First-principles data

At the a study of an altermagnet's splitting in HSE06 (with r²SCAN's k-mesh correction) level, MnFe2SiN4 (C2) (remark: from a coarse k-mesh) shows a mean altermagnetic splitting in HSE06 of 0.058 eV.

According to a test of r²SCAN+rVV10's magnetic order (no splitting calculated), VPO4 (Pmn2_1) has a mean altermagnetic splitting in HSE06 of 0.000 eV.

At the a test of r²SCAN's magnetic order (no splitting calculated) level, O3-NaCrO2 shows a mean altermagnetic splitting in HSE06 of 0.000 eV.

At the a study of an altermagnet's splitting in HSE06 (with r²SCAN's k-mesh correction) level, YCrO2S (Imma) (remark: from a coarse k-mesh) shows a mean altermagnetic splitting in HSE06 of 0.163 eV.

At the a test of r²SCAN's magnetic order (no splitting calculated) level, K2NbCl6 (P21/c) shows a mean altermagnetic splitting in HSE06 of 0.000 eV.

At the a test of r²SCAN+U's magnetic order (no splitting calculated) level, NiMnO(PO4) (C2/c) shows a mean altermagnetic splitting in HSE06 of 0.000 eV.

According to a test of r²SCAN's magnetic order (no splitting calculated), lutetium ruthenium oxide (Lu2Ru2O7) (Fd-3m) has a mean altermagnetic splitting in HSE06 of 0.000 eV.

At the a test of r²SCAN+U's magnetic order (no splitting calculated) level, CrF3 (Cmcm) shows a mean altermagnetic splitting in HSE06 of 0.000 eV.